formula	case	method	remark	result
clean β-Ga<sub>2</sub>O<sub>3</sub>(010) slab	Ga atom (in C4H10Ga; bonded to 2 C, and to 2 O of the surface) of reacted GaEt3 (split into C4H10Ga (on O) and C2H5 (on Ga)), coverage = 0.73/nm2	PBEsol ΔSCF on r2SCAN+rVV10 geometries	not checked against measurements; the surface is metastable, as it has a lower form; other products may be lower	core-level Ga 2p3/2 binding-energy shift (relative to Ga bonded to 3 C in gaseous GaEt3) 0.07 eV
hydroxyl-covered anatase TiO<sub>2</sub>(001) with a terminal OH density of 4.7 × 10¹⁴ cm⁻²	Ga atom (bonded to 3 C, and to O of the surface) of intact adsorbed GaMe3, coverage = 0.78/nm2	r2SCAN ΔSCF on r2SCAN+rVV10 geometries	not checked against measurements; the real surface's full reconstruction is left out	core-level Ga 2p3/2 binding-energy shift (relative to Ga bonded to 3 C in gaseous GaMe3) -1.63 eV; initial-state part of the Ga 2p3/2 shift (relative to Ga bonded to 3 C in gaseous GaMe3) -0.41 eV; final-state (screening) part of the Ga 2p3/2 shift (relative to Ga bonded to 3 C in gaseous GaMe3) -1.22 eV